At the N12 level, the lanthanum yttrium gallium selenide La3Y2GaSe4 (Cm, monoclinic) (remark: doubtful: it includes the strain energy of another functional's geometry) shows a formation energy referenced to the I4/m phases of La5GaSe4 and Y5GaSe4 of 16.49 meV/atom.